First-principles data

intermetallic VIrCoAl (space group F-43m) by DFT-LDA -> net magnetization 0.5 μ_B/atom
intermetallic Ti5Ga3 (space group I4/mcm) by HISS -> net magnetization 0.4 μ_B/atom